First-principles data

| Crystal | Space group | System | Functional | Result |
|---|---|---|---|---|
| In2Ga2AlAs5 | Imm2 | +1.2% biaxial strain in the (001) plane | DFT-PBEsol | longest distance from As to its first shell of neighbours 2.620 Å; strain normal to the (001) plane -1.232 % |
| Al2NP | P-4m2 | - | PBEsol+D3 | volume 14.7 Å³ per atom |